Calculated properties

Q: What does DFT-PBE give for HfTaV2Si4 in Pmmm?
A: The average DOS within approximately ±0.2 eV of the Fermi level is 0.588 states/eV per atom.

Q: What does WC give for V6O7F5 in Amm2 (ordered Amm2 structure with 43% unlike-atom pairs) (remark: doubtful: it includes the strain energy of another functional's geometry)?
A: The total energy with respect to the Amm2 configuration with 62% unlike-atom pairs is -53.70 meV atom⁻¹.

Task: estimate the DFT-PBEsol result for MnFeNi6 in P4/mmm ((001) plane strained biaxially by +1.6%).
Answer: net magnetization 1.23 μ_B/atom

Task: estimate the PW91 result for TiNiSi4 in P2/c.
Answer: average DOS within approximately ±0.4 eV of the Fermi level 0.347 states/eV per atom